We ran DFT (PBEsol) on TaCu₅ [P4/mmm, No. 123] and found that its E_f is 0.1 eV/atom.